First-principles data

[r2SCAN] SrV3O9 in C2221, orthorhombic: D_calc = 2.89 g/cm³, decomposition energy ΔE_d (compound minus competing phases) = 127 meV atom⁻¹, energy of cohesion = 5.68 eV/atom